Calculated properties

Crystal, Symmetry, measured, Theory, Crystallographic density Dx [g/cm^3], E_compound − E_competing phases [meV per atom], Atomisation energy per atom [eV atom⁻¹]
ScPS4, "P-1, #2", -, r2SCAN+rVV10, 2.57, -49, 4.44
MgGeN2, "Pmc2_1, #26", "MgGeN2 (Pna21): density 4.41 g/cm³ (X-ray density, X-ray powder diffraction)", r²SCAN, 4.44, 38, 4.49
CdMnSe2, "P-4m2, #115", -, r2SCAN+rVV10, 5.11, 15, 3.36
grumiplucite (Bi2HgS4), -, "density 7.02 g/cm³ (grumiplucite, calculated from X-ray cell)", r2SCAN+rVV10, 6.99, -11, 3.00